Al$_3$Ni$_2$Co$_6$Rh (Fmmm, #69), neutral point defect Rh$_{\mathrm{Co}}$ (next to 4 Al, 4 Co, 2 Ni and 2 Rh), 36-atom cell | r2SCAN meta-GGA (remark: doubtful: the cells may differ in a second way, such as a distortion that only some of them made, so their differences needn't come from the stated change) | mean outward NN displacement Δr around the defect 0.035 angstrom | largest displacement of a host atom 0.367 angstrom
double perovskite NbCrSr$_2$O$_6$ | LDA+U (remark: not the ground state) | V/N 11.9 Å³ per atom
Zn$_2$Ba$_2$O$_2$SeTe (P3m1, #156) | LDA+U | computed band gap 1.05 eV
Ti$_2$CF$_2$, neutral point defect V$_{\mathrm{Ti}}$ in a sheet, 45-atom cell, from the pure elements | GGA-PBEsol (remark: doubtful) | E$_{form}$ 3.65 eV
Si$_4$C (Imm2, #44), point defect Ga$_{\mathrm{Si}}$ (site 2 of 5), 1 in 40 | r2SCAN meta-GGA | unit-cell parameter a 3.466 angstrom | b lattice parameter 17.70 angstrom | lattice parameter c 5.090 angstrom | avg. dopant–NN distance (2 neighbors) 2.046 angstrom | relative change in volume per atom 0.146 %
VGaCGe, isolated sheet | DFT-LDA | DOS near E$_F$ (about ±0.4 eV) 0.560 states/eV per atom
VK$_2$Br$_6$ (Fm-3m, #225), (111)-oriented surface, 5.9 Å film | HISS | highest spin moment of any atom 1.110 μB
KC (I4$_1$/acd, #142), point defect B$_{\mathrm{C}}$, 1 in 16 | WC | net spin magnetic moment per cell 1 μB | highest spin moment of any atom 0.551 μB